Simulation summary

PBEsol run on Pd₃Ru₂PtSi₃ [Amm2] finished: mean distance from Pt to its 4 nearest neighbours = 2.451 Å
PBEsol run on Nb₂Co₂NiPtSi₄ [C222] finished: mean distance from Pt to its 4 nearest neighbours = 2.335 Å
PBEsol run on Pd₃IrPt₂Ge₃ [Pm] finished: mean distance from Pt to its 4 nearest neighbours = 2.485 Å, mean distance from Ir to its 4 nearest neighbours = 2.574 Å